First-principles data

[HSE06] BeAl2Se4 (space group I-4): computed smallest direct band-gap energy Eg,dir = 3.33 eV, computed Eg (with SOC) = 3.20 eV, computed smallest same-k valence-to-conduction gap with SOC = 3.20 eV